{"compound": "Y2Ga4AlInN8", "space_group": "Amm2", "method": "r2SCAN50", "calculated bandgap energy [eV]": 5.15}
{"compound": "tetragonal barium molybdate(VI)", "system": "+3% biaxial strain in the (001) plane", "method": "HSE06 hybrid DFT", "calculated bandgap energy [eV]": 5.66, "experimental value": "unstrained BaMoO4 (scheelite, I41/a): optical gap 4.3 eV (powder, solid-state synthesis at 900 C, crystallite size 154 nm, UV-Vis absorption)"}
{"compound": "trigonal MgCd5Se2Te4", "space_group": "P3m1, trigonal", "method": "DFT (PBEsol)", "calculated bandgap energy [eV]": 0.45}
{"compound": "monoclinic SrCuCrS3", "space_group": "P21/m, monoclinic", "system": "spins up-up-down-down", "method": "HSE06 hybrid DFT", "calculated bandgap energy [eV]": 1.72}
{"compound": "1T-vanadium(IV) sulfide", "system": "at 6 GPa", "method": "r2SCAN+D3(BJ)", "calculated bandgap energy [eV]": 0.00}
{"compound": "In2SSe2", "space_group": "P-3m1", "method": "rev-vdW-DF2", "remark": "doubtful: the gap is so narrow that the bands may be crossed or inverted", "calculated bandgap energy [eV]": 0.02}
{"compound": "orthorhombic Cd4OS3", "space_group": "Pmn21, orthorhombic", "system": "+3% uniaxial strain along [100], other dimensions held", "method": "LC-ωPBE", "calculated bandgap energy [eV]": 6.69}
{"compound": "tetragonal UNCl (uranium nitride chloride)", "space_group": "P4/nmm, tetragonal", "system": "+1% uniaxial strain along [001]", "method": "HSE06 hybrid DFT", "remark": "doubtful", "calculated bandgap energy [eV]": 0.65}
{"compound": "rhombohedral Cd5Hg2Se7", "space_group": "R3m, rhombohedral", "method": "HSE06 hybrid DFT", "calculated bandgap energy [eV]": 0.81}
{"compound": "monoclinic MnRh2Ni6", "space_group": "C2/m, monoclinic", "method": "HISS", "calculated bandgap energy [eV]": 0.00}
{"compound": "monoclinic RuPd5", "space_group": "C2/m, monoclinic", "system": "+0.8% uniaxial strain along [100]", "method": "r2SCAN meta-GGA", "calculated bandgap energy [eV]": 0.00}
{"compound": "β-quartz germanium oxide", "method": "TASK", "calculated bandgap energy [eV]": 5.30, "experimental value": "GeO2 (rutile, P42/mnm): optical gap 5.35 eV (direct-allowed transition)"}
{"compound": "orthorhombic CoIrAgCu", "space_group": "Pmm2, orthorhombic", "method": "r2SCAN+rVV10", "calculated bandgap energy [eV]": 0.00}
{"compound": "Zn5S2SeTe2", "space_group": "Cm", "method": "HSE06 hybrid DFT", "calculated bandgap energy [eV]": 1.93}
{"compound": "monoclinic PtZn2Ag2", "space_group": "Cm, monoclinic", "method": "DFT (PBEsol)", "remark": "doubtful: it relaxed to a cell whose proportions differ from the given one's by over 8%", "calculated bandgap energy [eV]": 0.00}
{"compound": "SrCaMgSi7", "space_group": "P-4m2", "method": "DFT-LDA", "calculated bandgap energy [eV]": 0.00}